DFT results

crystal, system, method, remark, distance of the departing selenium atom from the attacked arsenic atom [Å], As–N distance (attacked atom to the molecule's N) [Å], distance between the attacking molecule's nitrogen and the transferring hydrogen [Å], leaving Se–transferred H separation [Å]
As2Se3 in non-crystalline form, "reaction As-Se + NH3 → As-NH2 + H-Se of one molecule with one As-Se bond, at one 2.43 Å bond picked for a low transition state and for a low product, with the attacked As bonded to 3 Se, and the leaving Se to 2 As at an angle of 91° to the bond, with the molecule beside it, before it reacts", r2SCAN+rVV10, a learned potential made the glass, 2.44, 3.85, 1.02, 3.15